Simulation summary

compound	case	theory	remark	solute binding energy relative to a substitutional site in bulk CuAl2, negative if bound [eV]
Sn substituting for Al at the (101)[010] symmetric tilt grain boundary in θ-CuAl2	substituting on the most compressed Al site, one solute atom per 0.92 nm²	r²SCAN	not checked against measurements; a lower structure of the clean boundary exists	0.46